When BaHfAs2 (P63/mmc) is calculated with HSE06 hybrid DFT, the computed E_gap is 0.00 eV.
We ran HSE06 hybrid DFT on Mg3GeTe4 (I-42m) and found that its computed E_gap is 1.54 eV.
We ran HSE06 hybrid DFT on Ag3Bi3SnSe8 (R-3m) and found that its computed E_gap is 0.44 eV.
When RbGa(SeO4)2 (P-3) is calculated with HSE06 hybrid DFT, the computed E_gap is 5.30 eV.
When Te2Br (ditellurium bromide) (Pnma) is calculated with HSE06 hybrid DFT, the computed E_gap is 0.84 eV. In the lab, Te2Br (phase not stated) shows an optical gap of 0.6 eV (powder, diffuse reflectance).
When Zr5In (Cmmm) is calculated with r2SCAN meta-GGA, the computed E_gap is 0.00 eV.
We ran HSE06 hybrid DFT on CrGeS3 (R-3) and found that its computed E_gap is 2.49 eV.
We ran HSE06 hybrid DFT on Ni(NO3)2·2H2O (P21/c) and found that its computed E_gap is 4.98 eV.